Computed values

When VFeF₆ (R3̄) (+1% biaxial strain in the (0001) plane) is calculated with r²SCAN (remark: without LO-TO splitting), the highest phonon wavenumber at q = 0 (without LO–TO splitting) is 552 1/cm. We ran r²SCAN on TaNiSi (F-43m) (at 5 GPa) and found that its volume per atom is 14.5 A^3/atom. We ran PET-OMat-S (machine-learned potential) on TiNbFe (Imma) (remark: without LO-TO splitting) and found that its highest phonon wavenumber at q = 0 (without LO–TO splitting) is 355 1/cm. We ran SOGGA on AgPt (P4/nmm) (on the lattice of RuPt) and found that its density of states within about 0.2 eV of the Fermi energy is 0.784 states/eV per atom, its average Fermi velocity is 4.510 10⁵ m/s, its ħω_p (directional average) is 6.607 eV, its unscreened plasma energy in the basal plane is 7.348 eV, its ρ0λ averaged over transport directions is 7.446 10⁻¹⁶ Ω m² and its ρλ perpendicular to the c-axis is 5.950 10⁻¹⁶ Ω m². When Na₂LiAu₃C₆ (R32) is calculated with PET-OMat-S+D3(BJ) (machine-learned potential), the G_VRH is 19.54 GPa, the E_Hill is 50.44 GPa, the elastic stiffness constant C11 is 25.38 GPa, the elastic stiffness constant C12 is 17.61 GPa, the elastic stiffness constant C13 is -5.01 GPa and the elastic stiffness constant C33 is 475.7 GPa. We ran HSE06 on In₃BN₄ (P4̄3m) and found that its computed E_gap is 0.81 eV. When In5P2As2Sb (I-4m2) is calculated with B3LYP, the computed lowest direct band-gap energy E_dir is 0.628 eV. When MgCd₂HgSe₄ (I4̄2m) (-2.4% biaxial strain in the (001) plane) is calculated with r²SCAN (remark: without LO-TO splitting), the highest phonon wavenumber at q = 0 (without LO–TO splitting) is 296 1/cm.